Relaxed structures from a DFT study of the Al vacancy at the perfect basal screw dislocation in AlN (P63mc)

They can include metastable forms and reference structures, such as a clean host or a free molecule. Learned potentials proposed many of the starting structures, and made any amorphous part.

The defect in the dipole's cell (Al287N288, net moment 1 μB), relaxed in r2SCAN:
575
Lattice="16.2484 -14.9327 1.5532 16.1962 14.9327 -1.5536 0 0 12.4276" pbc="T T T"
N 22.73 7.157 -0.677
Al 10.137 7.752 -0.586
Al 20.937 7.764 -0.495
N 20.939 9.662 -0.466
N 20.931 4.699 -0.397
Al 11.945 5.277 -0.387
N 11.934 7.17 -0.434
N 17.328 7.179 -0.378
Al 15.532 7.767 -0.363
N 15.535 9.661 -0.357
Al 11.94 10.235 -0.437
Al 17.327 10.255 -0.358
Al 20.926 2.804 -0.258
N 15.54 4.686 -0.289
Al 17.33 5.284 -0.307
N 17.326 12.15 -0.285
Al 15.533 12.739 -0.253
N 11.929 2.188 -0.17
N 17.325 2.196 -0.144
Al 15.533 2.79 -0.145
N 15.566 -0.297 0.107
N 20.975 -0.307 0.141
Al 17.351 0.299 0.079
Al 11.96 0.287 0.151
Al 22.752 0.307 0.161
N 3.775 2.201 0.186
Al 29.066 2.795 0.191
Al 15.561 -2.196 0.258
N 10.201 -0.31 0.345
N 11.962 -2.801 0.351
Al 20.98 -2.209 0.379
N 25.425 2.178 0.361
Al 10.177 -2.195 0.496
Al 7.442 2.789 0.522
N 10.161 -5.277 0.615
Al 22.768 -4.679 0.644
N 22.758 -2.79 0.632
N 7.44 4.683 0.587
Al 25.449 5.268 0.597
Al 6.535 -4.673 0.92
N 23.662 4.677 0.942
Al 23.644 7.76 0.853
N 26.396 -5.291 0.956
N 6.522 -2.774 0.954
Al 23.677 2.775 1.001
Al 9.226 5.268 0.957
N 9.217 7.164 0.951
Al 26.416 -2.213 1.091
N 20.023 7.185 1.074
Al 12.838 7.761 1.128
N 12.842 9.652 1.125
Al 20.025 10.253 1.106
N 28.203 -2.809 1.22
Al 4.731 -2.199 1.17
N 9.179 2.185 1.233
N 12.848 4.684 1.193
Al 14.639 5.279 1.25
Al 20.022 5.292 1.157
N 14.633 7.174 1.191
Al 18.227 7.771 1.168
N 18.23 9.666 1.186
Al 14.632 10.249 1.199
N 26.472 -0.33 1.288
Al 6.48 0.325 1.304
N 20.006 2.198 1.331
N 18.232 4.695 1.252
N 14.636 12.144 1.285
Al 18.225 12.74 1.277
N 4.719 -0.302 1.375
Al 28.209 0.29 1.435
N 14.629 2.193 1.425
Al 12.84 2.79 1.37
Al 18.223 2.796 1.387
N 31.786 -0.295 1.453
Al 1.123 0.302 1.468
Al 14.654 0.293 1.641
N 14.658 -12.734 1.678
Al 18.243 -12.134 1.702
N 12.876 -0.304 1.719
N 18.265 -0.294 1.653
Al 20.055 0.306 1.651
N 28.164 2.194 1.735
N 18.258 -10.235 1.843
N 14.661 -2.789 1.827
Al 18.263 -2.195 1.825
Al 4.683 2.808 1.783
N 12.872 -10.242 1.916
Al 14.664 -9.651 1.853
Al 20.049 -9.64 1.932
N 14.658 -7.755 1.914
Al 18.256 -7.161 1.932
N 18.261 -5.266 1.918
Al 14.659 -4.685 1.911
N 20.053 -2.781 1.934
Al 12.868 -2.2 1.875
Al 9.223 0.272 1.891
N 6.437 2.176 1.942
Al 26.384 2.796 1.903
N 20.051 -7.748 2.022
Al 12.862 -7.17 1.982
N 12.866 -5.276 1.993
Al 20.059 -4.679 1.997
N 23.76 -0.304 2.016
N 9.238 -2.78 2.093
N 26.381 4.688 2.107
Al 6.507 5.272 2.13
N 9.241 -7.763 2.162
Al 23.673 -7.173 2.247
N 23.682 -5.274 2.223
Al 9.248 -4.681 2.183
Al 23.693 -2.185 2.193
N 7.454 -5.269 2.447
N 22.727 7.175 2.43
Al 25.476 -4.689 2.488
Al 7.455 -2.189 2.495
Al 22.729 5.275 2.501
Al 10.133 7.76 2.52
N 25.47 -2.794 2.595
N 10.156 4.68 2.557
Al 20.933 7.77 2.61
N 20.938 9.667 2.641
N 3.82 -2.784 2.723
N 7.503 -0.295 2.708
N 22.662 2.186 2.677
N 20.93 4.709 2.709
Al 11.943 5.28 2.72
N 11.93 7.174 2.674
N 17.325 7.182 2.729
Al 15.53 7.769 2.744
Al 11.932 10.242 2.669
Al 17.325 10.257 2.749
Al 29.092 -2.199 2.802
Al 25.454 0.266 2.807
Al 10.152 2.795 2.776
Al 20.909 2.812 2.844
N 15.537 4.688 2.818
Al 17.326 5.287 2.798
N 15.532 9.664 2.752
N 17.32 12.152 2.823
N 11.928 2.188 2.937
Al 15.526 12.741 2.857
N 2.025 -0.294 2.997
N 29.109 -0.303 2.973
Al 3.806 0.311 2.979
Al 30.881 0.298 3.027
N 17.317 2.198 2.962
Al 15.528 2.791 2.961
N 17.346 -12.732 3.233
Al 15.559 -12.139 3.248
N 15.562 -0.297 3.212
Al 17.346 0.3 3.176
N 20.948 -0.298 3.264
Al 11.959 0.287 3.257
N 3.775 2.202 3.294
Al 29.07 2.796 3.298
N 15.566 -10.241 3.391
Al 17.357 -9.646 3.404
N 17.355 -2.782 3.387
Al 15.561 -2.196 3.363
Al 22.706 0.338 3.351
N 25.409 2.192 3.44
N 20.958 -10.227 3.486
Al 11.971 -9.648 3.496
N 11.955 -7.752 3.544
N 17.355 -7.75 3.477
Al 15.56 -7.165 3.467
N 15.563 -5.27 3.466
Al 17.357 -4.679 3.462
N 11.963 -2.799 3.457
Al 20.964 -2.198 3.489
N 10.201 -0.31 3.451
Al 20.962 -7.163 3.593
N 20.967 -5.265 3.57
Al 11.961 -4.69 3.553
Al 10.177 -2.195 3.601
Al 7.443 2.79 3.629
Al 10.159 -7.166 3.697
N 10.163 -5.269 3.721
Al 22.763 -4.67 3.748
N 22.749 -2.773 3.734
N 7.441 4.685 3.694
Al 25.453 5.286 3.697
N 22.754 -7.761 3.775
Al 6.535 -4.671 4.026
N 23.663 4.702 4.043
Al 23.645 7.775 3.957
N 26.386 -5.278 4.06
N 6.522 -2.772 4.06
Al 23.671 2.809 4.081
Al 9.226 5.273 4.064
N 9.214 7.172 4.057
Al 26.397 -2.194 4.191
N 20.02 7.191 4.18
Al 12.833 7.767 4.235
N 12.833 9.66 4.232
Al 20.024 10.257 4.212
N 28.183 -2.799 4.325
Al 4.731 -2.198 4.276
N 9.179 2.184 4.34
N 12.846 4.686 4.3
Al 20.017 5.3 4.259
N 14.629 7.178 4.298
Al 18.225 7.775 4.274
N 18.229 9.669 4.292
Al 14.626 10.254 4.306
N 26.422 -0.306 4.361
Al 6.481 0.325 4.411
N 19.99 2.209 4.439
N 18.227 4.7 4.358
Al 14.635 5.282 4.356
N 14.619 12.15 4.393
Al 18.225 12.742 4.383
N 4.721 -0.301 4.481
Al 28.177 0.294 4.531
N 14.625 2.194 4.531
Al 12.836 2.792 4.476
Al 18.21 2.803 4.49
N 31.773 -0.294 4.567
Al 1.115 0.302 4.579
Al 14.649 0.294 4.745
Al 20.021 0.318 4.75
N 14.66 -12.734 4.786
Al 18.242 -12.134 4.811
N 12.873 -0.304 4.826
N 18.245 -0.293 4.759
N 28.153 2.197 4.834
N 14.66 -2.789 4.933
Al 18.254 -2.195 4.933
Al 4.683 2.808 4.889
N 12.877 -10.241 5.023
N 18.257 -10.235 4.951
Al 14.668 -9.651 4.961
Al 20.049 -9.639 5.039
N 14.659 -7.755 5.021
Al 18.255 -7.162 5.039
N 18.259 -5.266 5.026
Al 14.66 -4.684 5.017
N 20.045 -2.78 5.042
Al 12.867 -2.2 4.982
Al 9.223 0.271 4.999
N 6.437 2.176 5.048
Al 26.381 2.811 4.989
N 20.05 -7.745 5.129
Al 12.865 -7.167 5.09
N 12.867 -5.274 5.1
Al 20.055 -4.677 5.104
N 23.727 -0.289 5.098
N 9.239 -2.776 5.2
N 26.382 4.698 5.204
Al 6.507 5.273 5.236
N 9.242 -7.749 5.267
N 23.674 -5.26 5.331
Al 9.25 -4.676 5.29
Al 23.677 -2.18 5.301
Al 23.669 -7.164 5.355
N 22.724 7.194 5.533
N 7.455 -5.258 5.553
Al 25.469 -4.676 5.594
Al 7.455 -2.189 5.603
Al 22.725 5.304 5.595
Al 10.128 7.769 5.627
N 25.455 -2.779 5.696
N 22.654 2.204 5.746
N 10.156 4.681 5.662
Al 20.929 7.779 5.716
N 20.935 9.673 5.748
N 3.82 -2.781 5.829
N 7.503 -0.295 5.815
N 20.929 4.723 5.812
Al 11.941 5.283 5.827
N 11.926 7.178 5.78
N 17.325 7.185 5.836
Al 11.923 10.251 5.779
Al 29.07 -2.194 5.911
Al 25.43 0.294 5.9
Al 10.152 2.795 5.882
Al 20.902 2.832 5.937
N 15.535 4.69 5.924
Al 17.323 5.291 5.904
Al 15.529 7.772 5.85
N 15.532 9.665 5.855
Al 17.325 10.258 5.854
N 17.321 12.153 5.927
N 11.928 2.188 6.045
Al 15.527 12.742 5.959
N 2.026 -0.293 6.102
N 29.059 -0.297 6.087
Al 3.807 0.311 6.085
Al 30.852 0.295 6.138
N 17.309 2.2 6.068
Al 15.521 2.794 6.067
N 17.343 -12.732 6.341
N 15.55 -0.298 6.318
N 20.931 -0.29 6.349
Al 17.326 0.302 6.277
Al 15.553 -12.141 6.359
Al 11.959 0.287 6.365
Al 22.67 0.378 6.438
N 3.775 2.202 6.4
Al 29.051 2.786 6.409
N 15.563 -10.243 6.501
Al 17.355 -9.647 6.511
N 17.349 -2.785 6.494
Al 15.557 -2.197 6.471
N 25.405 2.212 6.519
N 20.957 -10.226 6.592
Al 11.974 -9.647 6.601
N 17.353 -7.752 6.583
Al 15.558 -7.166 6.576
N 15.559 -5.271 6.574
Al 17.353 -4.682 6.568
N 11.964 -2.798 6.565
Al 20.952 -2.192 6.597
N 10.201 -0.31 6.56
N 11.957 -7.751 6.65
Al 20.963 -7.163 6.698
N 20.969 -5.263 6.676
Al 11.962 -4.69 6.661
Al 10.177 -2.195 6.71
Al 7.442 2.789 6.735
Al 10.162 -7.162 6.804
N 10.164 -5.266 6.829
N 7.44 4.684 6.8
Al 25.464 5.291 6.801
N 22.754 -7.761 6.881
Al 22.761 -4.658 6.862
N 22.743 -2.748 6.853
Al 6.535 -4.672 7.135
Al 23.696 2.87 7.102
N 23.67 4.743 7.121
Al 23.644 7.763 7.07
N 26.376 -5.264 7.168
N 6.522 -2.773 7.168
Al 9.225 5.271 7.169
N 9.213 7.169 7.161
Al 26.36 -2.183 7.307
N 20.02 7.194 7.288
Al 12.835 7.767 7.339
N 12.839 9.659 7.331
Al 20.025 10.256 7.321
N 28.158 -2.785 7.437
Al 4.731 -2.198 7.383
N 9.179 2.185 7.447
N 12.847 4.686 7.406
Al 20.015 5.306 7.363
N 14.631 7.177 7.404
Al 18.224 7.777 7.382
N 18.229 9.669 7.398
Al 14.63 10.253 7.411
N 26.309 -0.296 7.503
Al 6.481 0.324 7.517
N 19.983 2.209 7.532
N 18.227 4.701 7.463
Al 14.637 5.282 7.464
N 14.63 12.147 7.495
Al 18.225 12.741 7.488
N 4.721 -0.301 7.588
N 14.628 2.194 7.641
Al 12.838 2.791 7.584
Al 18.199 2.807 7.594
N 31.776 -0.294 7.661
Al 1.117 0.303 7.679
Al 28.119 0.286 7.662
Al 19.988 0.332 7.806
N 14.645 -12.737 7.894
Al 18.242 -12.133 7.917
N 12.875 -0.304 7.935
N 18.227 -0.3 7.856
Al 14.651 0.294 7.858
N 28.13 2.187 7.949
N 14.66 -2.789 8.043
Al 18.25 -2.202 8.039
Al 4.683 2.808 7.996
N 12.868 -10.248 8.133
N 18.257 -10.234 8.058
Al 14.661 -9.654 8.069
Al 20.049 -9.638 8.146
N 14.656 -7.757 8.129
Al 18.252 -7.165 8.146
N 18.253 -5.271 8.133
Al 14.659 -4.685 8.126
N 20.037 -2.8 8.144
Al 12.867 -2.2 8.091
N 23.705 -0.172 8.131
Al 9.223 0.272 8.106
Al 26.349 2.768 8.118
N 20.05 -7.744 8.235
Al 12.861 -7.17 8.2
N 12.865 -5.277 8.209
Al 20.049 -4.693 8.209
N 6.437 2.176 8.155
N 9.238 -2.779 8.309
N 26.364 4.666 8.317
Al 6.506 5.271 8.343
N 9.247 -7.748 8.373
N 23.672 -5.263 8.436
Al 9.248 -4.68 8.4
Al 23.632 -2.133 8.445
Al 23.669 -7.166 8.46
N 22.725 7.165 8.648
N 7.453 -5.266 8.664
Al 25.458 -4.663 8.707
Al 7.455 -2.189 8.71
N 22.693 2.465 8.732
Al 22.73 5.26 8.714
Al 10.133 7.761 8.727
N 25.424 -2.752 8.821
N 10.157 4.68 8.768
Al 20.934 7.769 8.826
N 3.82 -2.782 8.937
N 7.504 -0.295 8.922
N 20.919 4.715 8.918
Al 11.943 5.28 8.933
N 11.931 7.174 8.885
N 17.327 7.182 8.944
N 20.937 9.666 8.855
Al 11.936 10.242 8.881
Al 29.084 -2.194 9.012
Al 10.152 2.794 8.989
Al 20.867 2.823 9.04
N 15.54 4.688 9.032
Al 17.328 5.288 9.014
Al 15.531 7.769 8.957
N 15.534 9.663 8.961
Al 17.327 10.257 8.962
N 17.325 12.152 9.034
Al 15.531 12.741 9.064
N 2.025 -0.293 9.205
N 29.093 -0.299 9.166
Al 3.807 0.311 9.19
Al 25.308 0.292 9.208
Al 30.87 0.297 9.23
N 11.929 2.188 9.152
N 17.323 2.198 9.18
Al 15.53 2.791 9.177
N 17.341 -12.732 9.446
N 20.727 -0.386 9.41
N 15.561 -0.297 9.429
Al 17.345 0.299 9.397
Al 15.551 -12.141 9.461
Al 11.959 0.287 9.473
N 3.775 2.201 9.507
Al 29.053 2.792 9.511
N 15.562 -10.244 9.607
Al 17.354 -9.648 9.618
N 17.353 -2.783 9.605
Al 15.559 -2.196 9.58
N 20.957 -10.227 9.699
Al 11.958 -9.66 9.711
N 17.352 -7.753 9.691
Al 15.557 -7.167 9.683
N 15.56 -5.271 9.681
Al 17.354 -4.681 9.678
N 11.963 -2.8 9.672
Al 20.961 -2.252 9.711
N 10.201 -0.31 9.667
N 25.389 2.174 9.687
N 11.95 -7.761 9.759
Al 20.962 -7.164 9.807
N 20.966 -5.264 9.785
Al 11.959 -4.692 9.769
Al 10.177 -2.196 9.817
Al 7.443 2.789 9.842
Al 10.155 -7.171 9.918
N 10.162 -5.273 9.94
N 7.441 4.684 9.906
Al 25.434 5.245 9.913
N 22.753 -7.763 9.986
Al 22.763 -4.669 9.968
N 22.742 -2.764 9.966
Al 6.535 -4.673 10.242
Al 23.641 7.759 10.176
N 26.389 -5.277 10.259
N 6.522 -2.774 10.276
Al 23.645 2.673 10.331
N 23.642 4.629 10.252
Al 9.227 5.27 10.276
N 9.219 7.168 10.268
Al 26.409 -2.187 10.422
N 20.023 7.185 10.397
Al 12.838 7.761 10.447
N 12.843 9.651 10.44
Al 20.026 10.253 10.428
N 28.195 -2.803 10.536
Al 4.731 -2.199 10.49
N 12.849 4.684 10.512
Al 20.021 5.296 10.484
N 14.634 7.174 10.511
Al 18.227 7.773 10.489
N 18.23 9.666 10.506
Al 14.633 10.25 10.518
N 26.476 -0.311 10.593
Al 6.481 0.325 10.624
N 9.179 2.184 10.554
N 20.021 2.201 10.648
N 18.234 4.693 10.573
Al 14.639 5.279 10.571
N 14.639 12.144 10.603
Al 18.226 12.74 10.596
N 4.72 -0.302 10.695
Al 28.205 0.295 10.748
N 14.63 2.193 10.748
Al 12.84 2.79 10.691
Al 18.224 2.796 10.708
N 31.78 -0.293 10.765
Al 1.12 0.302 10.786
N 14.647 -12.735 10.997
Al 18.242 -12.134 11.022
N 12.877 -0.304 11.042
N 18.263 -0.293 10.976
Al 14.655 0.293 10.965
Al 20.05 0.323 10.999
N 14.66 -2.789 11.15
N 28.153 2.198 11.056
Al 4.683 2.808 11.102
N 12.868 -10.246 11.236
N 18.257 -10.235 11.164
Al 14.66 -9.653 11.174
N 14.656 -7.757 11.235
N 18.256 -5.27 11.24
Al 14.658 -4.686 11.233
Al 12.867 -2.201 11.197
Al 18.26 -2.198 11.15
Al 9.223 0.272 11.212
Al 26.367 2.784 11.237
Al 20.049 -9.64 11.252
N 20.05 -7.746 11.342
Al 12.86 -7.173 11.304
Al 18.254 -7.165 11.253
N 12.865 -5.279 11.315
Al 20.053 -4.691 11.325
N 20.043 -2.797 11.266
N 6.437 2.176 11.262
N 9.237 -2.78 11.416
N 23.941 -0.376 11.442
N 26.369 4.677 11.427
N 9.233 -7.778 11.482
N 23.684 -5.272 11.539
Al 9.247 -4.68 11.507
Al 23.732 -2.19 11.542
Al 6.507 5.27 11.45
Al 23.672 -7.172 11.566
N 7.453 -5.27 11.769
Al 25.488 -4.701 11.811
Al 7.455 -2.189 11.817
Al 22.732 5.25 11.823
N 25.505 -2.829 11.923
N 10.157 4.68 11.876
N 3.821 -2.784 12.044
N 7.503 -0.295 12.029
N 22.677 2.163 11.994
Al 29.094 -2.199 12.12
Al 10.153 2.794 12.095
Al 25.516 0.24 12.192
N 2.026 -0.294 12.313
N 29.114 -0.302 12.285
Al 3.808 0.311 12.298
Al 30.885 0.298 12.344
N 17.343 -12.732 12.552
Al 15.554 -12.14 12.566
N 15.563 -10.242 12.712
Al 17.355 -9.647 12.725
N 17.354 -2.782 12.71
N 20.958 -10.227 12.806
Al 11.961 -9.656 12.816
N 17.353 -7.752 12.799
Al 15.558 -7.166 12.789
N 15.562 -5.271 12.787
Al 17.356 -4.68 12.784
N 11.951 -7.758 12.864
Al 20.963 -7.168 12.914
N 20.97 -5.272 12.892
Al 11.958 -4.694 12.874
Al 10.153 -7.178 13.018
N 22.756 -7.765 13.094
